Task: estimate the HISS result for a Ge dangling bond (Ge_3≡Ge•) with added F near the SiO2/Ge(001) interface (0.7 Å into the Ge from interface 1) (remark: one site in one model; the site was built around H, so may be tight; a lower structure may be missing; not checked against measurements).
Answer: ΔE_rxn for passivation (ref. molecular F2, EF at Ge midgap, neg. = exothermic) -3.75 eV and HF passivation energy E_pass with 1/2 H2 evolved (EF = Ev + Eg/2 of Ge, exothermic if negative) -0.71 eV

Q: What does HSE06 on r²SCAN geometries give for an O atom (bonded to 1 In, 1 Ga and 1 Zn; 2.43 Å from the defect) at an O vacancy (charge 0; the missing O was bonded to 1 In and 2 Ga; nearest metals Ga at 1.6 Å, Ga at 1.6 Å, In at 2.7 Å, Ga at 3.2 Å and Zn at 3.3 Å) in amorphous In-Ga-Zn oxide (In:Ga:Zn = 2:1:2) (remark: such values missed their lab check; a learned potential made the glass)?
A: The C_Q(¹⁷O) is 4.16 MHz.

Q: What does DD-r²SCAN give for Mg on Si's site next to a vacancy of C in 4H-SiC (space group P63mc) (on the hexagonal site of C and the quasi-cubic site of Si, net spin 0 μB at charge 0 and 1 μB at charge -1) (remark: such values missed their lab check)?
A: The emission bandwidth at 0 K for electron capture by a center of charge 0 is 0.36 eV and the emission linewidth at 0 K for hole capture by the -1 charge state is 0.39 eV.

Task: estimate the HSE06 on r²SCAN geometries result for an O atom (bonded to 2 In and 2 Zn; 2.77 Å from the defect) at interstitial H (charge -1; as H on metal; nearest metals In at 1.8 Å, In at 2.3 Å, In at 2.4 Å, Zn at 2.7 Å and In at 3.4 Å) in amorphous In-Ga-Zn oxide (In:Ga:Zn = 5:1:3) (remark: such values missed their lab check; a learned potential made the glass; usually not the lowest form at this charge; includes a lasting rearrangement of the glass).
Answer: C_Q(¹⁷O) 3.73 MHz

Task: estimate the r²SCAN+rVV10 result for Al0.75Sc0.25N in the wurtzite structure with 4.17% of its cations and 4.17% of its nitrogen atoms removed to form compensating vacancies (stress-free, one quasi-random Al34Sc12N46 cell, single domain).
Answer: clamped-ion term e33^(0) -0.34 C/m2, internal-strain contribution to the piezoelectric constant e33 3.16 C/m2 and C33 (clamped-ion) 349 GPa

Q: What does DFT-HSE06 give for substitutional P on one S site with an adjacent S vacancy on the opposite side of free-standing monolayer 2H-WS2 (remark: not checked against measurements)?
A: The pairing energy (neutral defects, energy cost of separating the pair) is 0.18 eV.

Q: What does r²SCAN-D4//ωB97X-D3(BJ) give for the gas-phase ion-pair formation e⁻ + NbMe5 → NbMe4⁺ + CH3⁻ + e⁻ (remark: not checked against measurements)?
A: The thermochemical threshold at 0 K is 7.96 eV.

Q: What does HSE06 (partly with r²SCAN force constants) + T-matrix and Boltzmann transport give for H_i in zincblende GaP (charge +1, no free-carrier scattering, 1e20 defects/cm³) (remark: the same calculation in r2SCAN missed its lab check on dopants that give free carriers; the defect's scattering is probably a little low; rough, as an atom is too loosely held to be harmonic)?
A: The average rate of phonon scattering by defects at 0.5 THz from bond-stiffness changes alone is 0.056 ns⁻¹, the average rate of phonon scattering by defects at 1 THz from bond-stiffness changes alone is 1.3 ns⁻¹, the average rate of phonon scattering by defects at 1.5 THz from bond-stiffness changes alone is 16 ns⁻¹, the average rate of phonon scattering by defects at 2 THz from bond-stiffness changes alone is 150 ns⁻¹ and the average rate of phonon scattering by defects at 3 THz from bond-stiffness changes alone is 48 ns⁻¹.

Task: estimate the r²SCAN-D4//ωB97X-D3(BJ) result for the gas-phase dissociative ionization e⁻ + Li(Me-amd) → Li⁺ + Me-amd + 2 e⁻ (Me-amd: N,N'-dimethylacetamidinato) (remark: not checked against measurements).
Answer: thermochemical threshold at 0 K 8.92 eV

Task: estimate the DFT-HSE06 result for TaRu (space group P4/mmm) (r2SCAN structure) (remark: the lattice has imaginary phonons at 295 K in one or more functionals).
Answer: Fermi velocity averaged over the Fermi surface 6.87 ×10⁵ m/s

Task: estimate the HSE06 on r²SCAN geometries result for an O atom (bonded to 4 Zn; 3.60 Å from the defect) at an O vacancy holding two H (charge +2; as one H on metal and a hydroxyl; the missing O was bonded to 1 In and 3 Zn; nearest metals Zn at 1.9 Å, Zn at 2.2 Å, In at 2.3 Å, Zn at 2.8 Å and Zn at 3.1 Å) in amorphous indium zinc oxide with an atomic In:Zn ratio of 1:5 (remark: such values missed their lab check; a learned potential made the glass).
Answer: C_Q(¹⁷O) 3.50 MHz

Q: What does transition-state theory on rev-vdW-DF2//r²SCAN+rVV10 give for (cyclopentadienyl)trimethoxohafnium adsorbed on a full inhibitor layer of butanethiol (bound by BuSH → C4H9* + S* + ½ H2; 2.7 per nm²), less one molecule per cell, on bare W(110) surface (1.48 nm² cell, gas at 10 Pa) (remark: not checked against measurements; with estimated vibrations)?
A: The base-10 logarithm of the equilibrium fractional coverage of the intact adsorbate at 250 °C, without reactions is -6.8.

Q: What does r²SCAN on HSE06 geometries give for Cr_Si in α-quartz SiO2 (charge 0, spin 1, about C2 symmetry, nucleus: O with 1 Si at 1.62 Å and 1 Cr at 1.74 Å, 1.74 Å from the atom with the most spin, mean of 2 alike, the lower in isotropic coupling's size of 2 such) (remark: in a test radical the isotropic part was over 25% off the all-electron value)?
A: The a_iso(¹⁷O) is -1.54 MHz and the ¹⁷O axial hyperfine parameter b with A∥ = a + 2b is 3.25 MHz.

Q: What does LAK on r²SCAN geometries give for a Zn atom (neighbours O at 1.91, 1.92 and 2.09 Å; nearest metal Zn at 2.92 Å; 1.76 Å from the defect) at an O vacancy (charge +1; the missing O was bonded to 1 Ga and 3 Zn; nearest metals Zn at 1.8 Å, Zn at 1.8 Å, Zn at 2.1 Å, Ga at 2.7 Å and In at 3.5 Å) in amorphous In-Ga-Zn-O (In:Ga:Zn = 1:2:1) (remark: not checked against measurements; a learned potential made the glass; it may ionize in a larger cell; the isotropic part lacks core polarization; this form is never the stable one in HSE06)?
A: The isotropic ⁶⁷Zn hyperfine coupling constant is 202 MHz, the ⁶⁷Zn hyperfine principal value (smallest in magnitude) is 192 MHz, the intermediate-magnitude principal value of the ⁶⁷Zn hyperfine tensor is 194 MHz and the principal ⁶⁷Zn HFCC (largest in magnitude) is 219 MHz.

Task: estimate the HSE06 on r²SCAN+rVV10 geometries result for the RP-type layered perovskite Ca2TiO4 (stress-free) (remark: not checked against measurements).
Answer: energy relative to 1 perovskite CaTiO3 + 1 rock-salt CaO 91.2 meV per formula unit

Task: estimate the DFT-r2SCAN result for an O atom (bonded to 3 Ga; 2.83 Å from the defect) at an O vacancy (charge +2; the missing O was bonded to 3 Ga; nearest metals Ga at 2.2 Å, Ga at 2.2 Å, Ga at 2.8 Å, Ga at 3.3 Å and Zn at 3.4 Å) in amorphous gallium zinc oxide with an atomic Ga:Zn ratio of 2:1 (remark: not checked against measurements; a learned potential made the glass; includes a lasting rearrangement of the glass; without the cell's charged background, about 0.2 eV higher per unit of positive charge; with the core hole its sign may differ).
Answer: initial-state ΔBE(O 1s) vs. the O mean in the defect-free film 1.03 eV and O 1s binding energy shift without final-state effects, relative to the same atom in the absence of the defect 0.10 eV

Q: What does ωB97X-D3(BJ) give for gaseous In(MeCp)Me2⁻ (doublet, rearranged, anion of: dimethyl(methylcyclopentadienyl)indium)?
A: The ZPE correction is 4.882 eV.

Task: estimate the DFT-HSE06 result for a Si dangling bond (backed by two Ge and one Si) near the interface of HfO2/SiO2 on Si0.75Ge0.25(001) strained to Si (0.6 Å into the Si0.75Ge0.25 from interface 4, the lower (001) face of Si0.75Ge0.25 against SiO2, total charge 0, reaction: Si-H + HF → Si-F + H2) (remark: one path at one site in one model; the products have a lower arrangement; not checked against measurements).
Answer: backward barrier 1.87 eV and total-energy change from initial to final state -0.14 eV

Q: What does DFT-r2SCAN give for F substituting for Al in an off-center position in Al3Zr (space group I4/mmm) (the 4e Al site, D023 structure)?
A: The relaxation volume in a 200-site supercell is 3.8 Å³, the minimum interatomic distance between the defect atom and Al is 1.85 Å, the displacement of the F defect atom from its site center is 1.23 Å and the Bader charge of the F defect atom is -0.98 e.

Task: estimate the RPBE//rev-vdW-DF2 result for the reaction CoCp(CO)* → Co(Cp)* + CO* on Co(0001) (remark: the saddle has no imaginary mode on a rigid slab; the barrier may be far too high, as the path may not begin at the reactant's lowest pose; an earlier saddle may be higher).
Answer: activation barrier relative to the adsorbed reactant 1.36 eV

Q: What does ωB97M-V//ωB97X-D3(BJ) give for gaseous SiCpH2⁻ (rearranged, anion of: (cyclopentadienyl)dihydridosilicon)?
A: The 2S+1 (ground state) is 1.

Q: What does DFT-PBEsol give for Co_Al in L12 Al3Sc (remark: not checked against measurements)?
A: The trace of the relaxation volume tensor is -6.7 Å³, the local moment of the impurity atom is 0.0 Bohr magnetons, the change in total magnetic moment due to the defect is 0.0 Bohr magnetons, the (dE_f/dε_∥)_min over orientations, (001) biaxial strain, tension positive is 41 meV/%, the largest (most positive or least negative) strain derivative of the formation energy among defect orientations, (001) biaxial tension is 69 meV/% and the lowest slope of formation energy vs. tensile strain among defect orientations, uniaxial stress along [100] is 17 meV/%.

Q: What does transition-state theory on PBE0-D3(BJ) give for the gas-phase reaction GeH3(NH2) → GeH2 + NH3 (remark: not checked against measurements)?
A: The log10 k∞ (s⁻¹) at 200 °C is -11.9, the log10 k∞ (s⁻¹) at 300 °C is -7.4 and the log10 k∞ (s⁻¹) at 400 °C is -4.3.

Q: What does RPBE//rev-vdW-DF2 give for SiFI adsorbed on Si-terminated IrSi(011) (axes b < a < c) (remark: the same calculation in rev-vdW-DF2 missed its lab check)?
A: The energy of formation from HF(g), SiH4(g), HI(g) and H2(g) is -2.83 eV.

Q: What does RPBE give for a single Rh adatom on Rh(111) under 3% biaxial tensile strain (remark: not checked against measurements; the program warned about an electronic state; functionals disagree on its spin)?
A: The activation energy for adatom hopping along the easiest direction is 0.271 eV.

Task: estimate the DFT-HSE06 result for the H_i-Si_La complex in hexagonal La2O3 (space group P-3m1) (in its lowest form at each charge) (remark: not checked against measurements).
Answer: (+2/0) charge transition level above the VBM at -1.5% hydrostatic volume change 3.537 eV, (+2/0) charge transition level above the VBM at +1.5% hydrostatic volume change 3.566 eV, CTL (+2/0) referenced to the valence band edge, -2% in-plane biaxial strain on (001) 3.557 eV, CTL (+2/0) referenced to the valence band edge, +2% in-plane biaxial strain on (001) 3.460 eV, thermodynamic transition level (+2/0) relative to the valence band maximum, uniaxial stress along [100] giving -1% strain, energetically preferred orientation 3.528 eV and thermodynamic transition level (+2/0) relative to the valence band maximum, uniaxial stress along [100] giving +1% strain, energetically preferred orientation 3.546 eV

Q: What does rev-vdW-DF2 give for surface-bound SiI on silicon-terminated TaSi2(10-12) (remark: this method missed its lab check)?
A: The E_form (ref. SiH4(g), HI(g), H2(g)) is -1.69 eV.

Task: estimate the HSE06-D3(BJ)//r²SCAN+rVV10 result for the reaction N-H* + HfCp(NMe2)3 → N-Hf(C5H5)(NMe2)2* + HNMe2 (HfCp(NMe2)3 = (cyclopentadienyl)tris(dimethylamido)hafnium) at a full inhibitor layer of butylamine (bound by BuNH2 → C4H11N*; 1.7 per nm²) on a-Si3N4 with 4.3 NH2/nm² and 4.3 NH/nm² (1.16 nm² cell) (remark: not checked against measurements; its edge-sharing tetrahedra may be unusually reactive; one patch of a glass that a learned potential made; the separated products may be too high; the slab has a lower form).
Answer: overall energy change of reaction from isolated reactants to isolated products -0.71 eV

Task: estimate the one-shot HSE06 on r²SCAN+rVV10 orbitals and geometries result for an isolated SnO2(001) slab of 4 cation planes built from the α-PbO2-like Pbcn phase (indexed on a 4.7 × 5.7 × 5.2 Å cell, bare) (remark: not checked against measurements; it may have no barrier to the lower form; a one-shot gap may be too wide; only metastable; the k-mesh can miss a band edge).
Answer: depth of the bulk conduction band minimum below the higher of the two surface vacuum levels 6.17 eV and EA (bulk band edge, lower-vacuum-level surface) 5.99 eV

Q: What does RPBE ΔSCF on r²SCAN+rVV10 geometries give for a Cl atom (bonded to 3 Ir of the surface; one of 2 alike) of the adsorbed product of the step SiH2Cl* → SiH2* + Cl* (earlier: SiH2Cl2 dissociates at its bond to Cl) on pristine Ir(111) (coverage 0.98 per nm²) (remark: its lab check passed, but had no case like this; one H had left the Si atom beforehand, which the equation doesn't show; the product may have lower forms)?
A: The Cl 2p3/2 core-level binding energy (CLBE, Fermi-level reference, aligned to one measured peak) is 198.73 eV.

Q: What does harmonic transition-state theory on RPBE//rev-vdW-DF2 give for decomposition of adsorbed Al(CH2CHCH2)Cl to adsorbed AlCl and adsorbed CH2CHCH2 on Al/Rh-terminated RhAl(110)?
A: The log10 k_fwd (s⁻¹) at 200 °C is 8.3, the log10 k_fwd (s⁻¹) at 300 °C is 8.9, the log10 k_fwd (s⁻¹) at 400 °C is 9.4 and the log10 kb (s⁻¹ per site, unit coverages) at 300 °C is 6.5.

Q: What does DD-PBE0 give for one N atom replacing one O atom in amorphous Ga-Zn oxide (Ga:Zn atomic ratio 1:5) (at an O site originally bonded to Ga at 1.80 Å, Zn at 1.89 Å, Zn at 1.98 Å, Fermi level at the conduction band minimum, against ½N2 and ½O2) (remark: a learned potential made the glass; not checked against measurements, and a related check on crystals missed; a single hole may be bound too weakly; one site in one model)?
A: The formation energy at charge 0 is 4.49 eV.